CHGNet 0.3.0 (machine-learned potential) gives Sn4Se3S (Cm) a mixing enthalpy with respect to I4/m SnS and I4/m SnSe of -2.026 meV per atom.